{"compound": "Cs2BaMgI2Br4", "space_group": "I4/mmm, #139", "method": "DD-r2SCANH", "calculated bandgap [eV]": 6.5}
{"compound": "Ti3TeSe", "space_group": "Cmcm", "method": "r2SCAN+D3(BJ)", "density of states within about 0.4 eV of the Fermi energy [states/eV per atom]": 0.653, "largest normal-mode wavenumber at the simulation cell's Brillouin-zone center [1/cm]": 318.3, "energy of mixing ΔE_mix (reference states: Ti3Te2 and Ti3Se2, both in space group I4/mmm) [meV atom⁻¹]": 9.343}
{"compound": "Sr4Mg4Si3Ge", "space_group": "Pm", "method": "GGA-PBEsol", "polycrystalline transverse sound velocity [km s⁻¹]": 3.218, "Debye temperature from elastic constants [K]": 362.7}
{"compound": "TiMoS3Se", "space_group": "P3m1, #156", "method": "HSE06+D3(BJ)", "V/N [Å³/atom]": 18}
{"compound": "ordered Hf0.5Zr0.5S1.5Te0.5", "space_group": "Cm, #8", "method": "r2SCAN+D3(BJ)", "shortest S–neighbor distance in the first coordination shell [angstrom]": 2.517, "longest S–neighbour distance in the first coordination sphere [angstrom]": 2.581}
{"compound": "LiBiW2O8", "space_group": "I-4, #82", "method": "HSE", "calculated bandgap [eV]": 4.1}
{"compound": "cubic NO2", "space_group": "Im-3, #204", "method": "RS-DDH", "calculated bandgap [eV]": 6.6}
{"compound": "TiSi3C4", "space_group": "R3m, #160", "method": "GGA-PBEsol", "elastic stiffness coefficient c13 [GPa]": 83.54, "elastic stiffness coefficient c33 [GPa]": 453.9, "elastic stiffness coefficient c44 [GPa]": 33.09, "Poisson's ratio (Hill)": 0.315}
{"compound": "In2S3", "space_group": "R-3c, #167", "system": "(11-20) biaxial strain, ε = -1%", "method": "GGA-PBEsol", "wavenumber of the lowest-lying optical phonon at the Brillouin zone centre (negative if imaginary) [1/cm]": 62.30}
{"compound": "SrAu2Al3", "space_group": "P6/mmm, #191", "method": "PET-OMAD-S (machine-learned potential)", "elastic stiffness coefficient c44 [GPa]": 42.19, "Poisson's ratio (Hill)": 0.281, "vL (polycrystal) [km s⁻¹]": 4.204, "polycrystalline transverse sound velocity [km s⁻¹]": 2.322, "Debye temperature from elastic constants [K]": 286.4}
{"compound": "Pd3AuInSn", "space_group": "P3m1, #156", "method": "WC", "remark": "doubtful: it includes the strain energy of another functional's geometry", "formation energy [eV per atom]": -0.4}
{"compound": "Ta2NbWRu2", "space_group": "Cmmm", "system": "at 10 GPa", "method": "r2SCAN+SOC", "V/N [Å³/atom]": 16}
{"compound": "orthorhombic SiS2", "space_group": "Ibam", "system": "-3% uniaxial strain along [100]", "method": "PBEsol+D3(BJ)", "remark": "doubtful: it relaxed to a cell whose proportions differ from the given one's by over 8%", "wavenumber of the lowest-lying optical phonon at the Brillouin zone centre (negative if imaginary) [1/cm]": 97.85}
{"compound": "RuCu3Al4", "space_group": "P4/mmm, #123", "method": "r2SCAN+rVV10", "density of states within about 0.2 eV of the Fermi energy [states/eV per atom]": 0.243}
{"compound": "CdSnPSb", "space_group": "I212121, #24", "method": "vdW-DF-C09", "remark": "doubtful: it includes the strain energy of another functional's geometry", "formation energy [eV per atom]": 0.0}
{"compound": "LaInO", "space_group": "P4/nmm, #129", "method": "HSE", "remark": "doubtful", "density of states within about 0.2 eV of the Fermi energy [states/eV per atom]": 0.440}
{"compound": "YSc2AlN4", "space_group": "R-3m", "system": "+0.8% biaxial strain in the (10-10) plane", "method": "GGA-PBEsol", "V/N [Å³/atom]": 11}
{"compound": "AlScIn2N4", "space_group": "P2/m", "method": "mBEEF", "hole effective mass mh* harmonically averaged over directions [mₑ]": 0.472}
{"compound": "Lu2Mn3NiGe4", "space_group": "C222, #21", "method": "SevenNet-0 (machine-learned potential)", "bulk modulus [GPa]": 111}
{"compound": "ordered Al0.25In0.75OF", "space_group": "P3m1, #156", "method": "r²SCAN", "formation energy [eV per atom]": -2.4}
{"compound": "Ga4NAs2Sb", "space_group": "I-42m, #121", "method": "r²SCAN", "remark": "without LO-TO splitting", "top zone-centre optical mode [1/cm]": 523}
{"compound": "PbSi6C7", "space_group": "I-4m2, #119", "method": "PET-OMAD-S (machine-learned potential)", "formation energy [eV per atom]": 0.1}
{"compound": "ordered Ga0.5Al0.5As0.5Sb0.5", "space_group": "Pmc21, #26", "method": "ωB97X", "calculated bandgap [eV]": 5.2}
{"compound": "Ba3InO4F", "space_group": "I4/mcm, #140", "method": "SevenNet-l3i5 (machine-learned potential)", "bulk modulus [GPa]": 68}